Compound  Space group  Theory  Result
BiOs₂O₆  C2/c  r2SCAN  field gradient Vzz (Os) 17.0 ×10²¹ V/m²; field gradient's asymmetry (Os) 0.76
La4Pt2In  Pbam  r2SCAN  field gradient Vzz (Pt) -27.3 ×10²¹ V/m²; field gradient's asymmetry (Pt) 0.44; field gradient's asymmetry (In) 0.34
Pt2CuIn4  R-3m  r2SCAN  field gradient Vzz (Pt) -14.2 ×10²¹ V/m²; field gradient's asymmetry (Pt) 0.00
Ta2Ni2Pt  P4/mbm  r2SCAN  field gradient Vzz (Pt) 25.5 ×10²¹ V/m²; field gradient's asymmetry (Pt) 0.00
CoPd6Pt  C2/m  r2SCAN  field gradient Vzz (Pt) -2.36 ×10²¹ V/m²; field gradient's asymmetry (Pt) 0.85
NiPd5P  P4/mmm  r2SCAN  field gradient Vzz (Ni) 3.16 ×10²¹ V/m²; field gradient's asymmetry (Ni) 0.17; quadrupole coupling size (Ni) 12.4 MHz; highest NQR line (Ni) 6.21 MHz; field gradient Vzz (P) -0.87 ×10²¹ V/m²; field gradient's asymmetry (P) 0.42
BaTaNiS₃  P2₁/m  r2SCAN  field gradient Vzz (Ta) 11.6 ×10²¹ V/m²; field gradient's asymmetry (Ta) 0.78; quadrupole coupling size (Ta) 891 MHz; highest NQR line (Ta) 178 MHz
FeIrSi  Pnma  r2SCAN  field gradient Vzz (Ir) 8.65 ×10²¹ V/m²; field gradient's asymmetry (Ir) 0.17; quadrupole coupling size (Ir) 171 MHz; highest NQR line (Ir) 85.8 MHz
PdCu₄Au  P2₁/m  r2SCAN  field gradient Vzz (Au) -1.72 ×10²¹ V/m²; field gradient's asymmetry (Au) 0.14
Cs₂HgTe₂  I4/mmm  r2SCAN+rVV10  field gradient Vzz (Hg) -68.1 ×10²¹ V/m²; field gradient's asymmetry (Hg) 0.00
HfZr₂IrAu₂In₃  Amm2  r2SCAN  field gradient Vzz (Au) -2.67 ×10²¹ V/m²; field gradient's asymmetry (Au) 0.65; quadrupole coupling size (Au) 35.3 MHz; highest NQR line (Au) 18.8 MHz
Hf₂Pd₃Au  P4mm  r2SCAN  field gradient Vzz (Au) -20.3 ×10²¹ V/m²; field gradient's asymmetry (Au) 0.00; quadrupole coupling size (Au) 269 MHz; highest NQR line (Au) 135 MHz